Computed values

At the PBEsol ΔSCF on r2SCAN geometries level, Ca on Y's site next to a vacancy of O in cubic Y2O3 [Ia-3] (charge +1, on the Y site with 6 O at 2.28 Å, atom: Y with 5 O at 2.16 to 2.28 Å, 2.5 Å from the defect) (remark: such values missed their lab check, which had only other elements) shows a ΔE$_{B}$(Y 3d) relative to the same site in the perfect lattice of 0.42 eV and an Y 3d core-level binding energy shift relative to the average over Y sites in the perfect crystal of 0.40 eV.
According to PBEsol ΔSCF on r2SCAN geometries, the Cu–Y complex (Cu$_\text{i}$–Y$_\text{Hf}$) in monoclinic HfO$_{2}$ [P2$_{1}$/c, No. 14] (charge 0, atom: Y with 7 O at 2.17 to 2.33 Å, part of the defect) (remark: such values missed their lab check, which had only other elements) has a ΔE$_{B}$(Y 3d) relative to Y_Hf (q = -1) of 0.34 eV.